Compound, Space group, Functional, Bulk modulus [GPa]
Y5HfN6, C2/m, MACE-MPA-0 (machine-learned potential), 172
cubic HfMnIrGe, F-43m, HISS, 229